Simulation summary

RPBE predicts that H* on clean Pd(111) (surface concentration 0.95E14 cm-2) has a shortest H-Pd bond length between adsorbate and surface of 1.81 Å.